Simulation summary

trigonal SrGa<sub>2</sub>H<sub>2</sub> [No. 164] was studied in PW91, where its density of states within about 0.2 eV of the Fermi level equals 0.046 states/eV per atom.

tetragonal MnCoPd<sub>3</sub>Pt<sub>3</sub> [No. 115] (lattice fixed to that of MnCoPd<sub>3</sub>Ni<sub>3</sub>) was studied in DFT-PBEsol, where its density of states within about 0.2 eV of the Fermi level equals 1.179 states/eV per atom, its spin polarisation near the Fermi level equals -24.00 % and its largest spin moment on one atom equals 3.373 μB.

trigonal RuCoNiSi<sub>6</sub> [No. 156] (sheared by +2.25% between the [11-20] and [0001] axes) was studied in DFT (r2SCAN), where its density of states within about 0.2 eV of the Fermi level equals 0.327 states/eV per atom.

tetragonal Mn<sub>2</sub>CoCuSb<sub>2</sub> [No. 115] (+3% (100) biaxial strain) was studied in revPBE, where its density of states within about 0.2 eV of the Fermi level equals 0.301 states/eV per atom, its spin polarisation near the Fermi level equals 85.64 % and its largest spin moment on one atom equals 3.737 μB.